Crystal & Space group & System & Functional & Remark & Result \\
\hline
freestanding (-111)-oriented monoclinic HfO2 (P21/c) thin film with a thickness of 6 cation layers & - & with 2 H2O taken up on each face, doped with 2 N for O and 1 O vacancy per 44 Å² cell, dopants in the outermost cation layer & r2SCAN on r2SCAN+rVV10 geometries & not checked against measurements; sensitive to the arrangement of H & ΔE_vac(doped) − ΔE_vac(undoped) with ΔE_vac taken as dopant-side face minus far face -0.79 eV \\
ligand redistribution GeH3Cl(g) + AlH3(g) → GeH4(g) + AlH2Cl(g) & - & - & CCSD(T)//ωB97X-D3(BJ) & not checked against measurements & ΔH of reaction at 298 K -101.0 kJ/mol \\
bilayer of α-In2Se3-type Al2Te3 (fourfold side down) with its upper layer shifted 7/12 of the cell's long diagonal from AbBcA AbBcA stacking & - & sites lettered from the bottom, anions in capitals, AbBcA BcCaB is at 1/3 & r2SCAN+rVV10 & not checked against measurements; rough, as the gap is nearly or fully closed & total energy minus that of the AbBcA BcCaB stacking 13.11 meV per unit cell; interlayer gap Δz between the interfacial atomic planes 3.652 Å; potential step (top vacuum minus bottom vacuum) -2514.7 mV \\
bare α-Al2O3 (0001) substrate & - & surface O atom (bonded to 3 Al, and to Ti of the adsorbate; 0.1 Å below the adsorbate-free surface's top heavy atom; one of 3 alike) beside intact adsorbed Ti(OMe)4, 0.73 nm⁻² coverage & r2SCAN ΔSCF on r2SCAN+rVV10 geometries & its lab check passed, but had no case like this & binding energy Eb of the oxygen 1s level with respect to the vacuum level of the surface without adsorbates (calibrated to one measured line) 535.84 eV; O 1s chemical shift referenced to the substrate's own O 1s line 0.50 eV; initial-state component of the O 1s binding energy shift with respect to the substrate line 0.56 eV; screening component of the substrate-referenced oxygen 1s binding-energy shift -0.06 eV \\
Mo2C (dimolybdenum carbide) & Pbcn & zinc incorporated on the carbon sublattice & optB86b-vdW on r2SCAN geometries & not checked against measurements & heat of solution of zinc (references: bulk Zn, diamond-phase carbon) 4.84 eV \\
cubic (zinc-blende) ZnS(110) with H2S adsorbed two-thirds molecularly and one-third dissociatively as SH and H, at one molecule per surface Zn site & - & band of the S-H stretch of weakly hydrogen-bonded SH2 bonded to Zn (one mode per cell) at the reacting site after the step S-H* + HfCl4 → S-HfCl3* + HCl, 1.2 nm² surface cell & PBEsol & the product may have lower forms & harmonic vibrational frequency 2159 cm⁻¹ \\
low-cristobalite SiO2(101) (single-silanol coverage: 4.9 nm⁻²) & - & band of the bend of OH bonded to Ru and Si (one mode per cell) at the reacting site before the step O-Ru(EtCp)* + N2H4 → O-Ru(NHNH2)* + EtCpH (earlier: Ru(EtCp)(dmpd) binds at O-H and loses dmpd as Hdmpd; dmpd = 2,4-dimethylpentadienyl), 1.6 nm² surface cell & PBEsol & not checked against measurements; another conformer than in r2SCAN+rVV10 & per-cell infrared absorption intensity for light polarized normal to the surface 89 km/mol \\
AlN (aluminum nitride) & P63mc & ordered alloy formed by replacing 1 out of every 8 Al atoms with C, wurtzite-type Al7CN8, charge-neutral Cm cell, (10-10)[-12-10] shear with the remaining stresses relaxed to zero & r²SCAN & the cell distorts with no load, and only one orientation of that was followed & strain along the plane normal under 1.4% shear 0.0 %; strain along the plane normal under 3.5% shear 0.1 %; strain along the plane normal under 7% shear 0.5 %; strain along the plane normal under 10.5% shear 1.0 %; strain along the plane normal under 14% shear 1.7 %; strain along the plane normal under 17.5% shear 2.4 % \\